compound, symmetry, case, method, remark, result
L12 NbZn3, Pm-3m, "(111) surface, 9.1 Å film", DFT (PBE), -, density of states within about 0.2 eV of the Fermi level 0.697 states/eV per atom
HfTiO4, P2_1, "(100) slab, 4.9 Å film", DFT (PBEsol), -, ionization energy 7.37 eV
TiSiO4, Cmmm, -, MACE-MPA-0 (machine-learned potential), without LO-TO splitting, highest zone-center phonon frequency 833 cm-1
Zr3MoN4, P-6m2, "Ti on the Zr site (Ti_{Zr}) (site 2 of 2), 1 in 12", DFT (PBE), -, density of states within about 0.4 eV of the Fermi level 0.542 states/eV per atom
LiGe, I41/a, -, PET-OMAD-S (machine-learned potential), -, formation energy -0.30 eV/atom
HfTi2N3, I4/mmm, -, PET-OMAD-S (machine-learned potential), -, volume 10.1 Å³/atom
Pt4Ni3PdSi8, Pm, -, DFT (PBEsol), -, density 9.727 g/cm³; mean distance to the nearest neighbour 2.350 Å; lattice constant a 5.389 Å; lattice constant b 3.480 Å; lattice constant c 11.72 Å; β of the conventional cell 90.32 °
Ta2Nb3N5, P-6m2, "neutral Nb antisite on the Ta site (Nb_{Ta}), 40-atom cell, from the pure elements", r2SCAN+SOC, doubtful: it includes the strain energy of another functional's geometry, formation energy -0.01 eV
TiGe, P6_3/mmc, -, r2SCAN meta-GGA, -, density of states at the Fermi level 0.226 states/eV per atom; mean Fermi velocity 3.561 10⁵ m/s
CsKSe, F-43m, "(110) slab, 11.3 Å film", AM05, doubtful: it includes the strain energy of another functional's geometry, surface energy 0.14 J/m2
GeAs, -, free-standing 2D crystal, r2SCAN meta-GGA, -, ionization energy 5.52 eV
TiPtSi2, -, "(010) film, about 9 Å thick (on the ordered crystal's own axes), with Al for the outermost Si", r2SCAN meta-GGA, -, density of states within about 0.2 eV of the Fermi level 0.543 states/eV per atom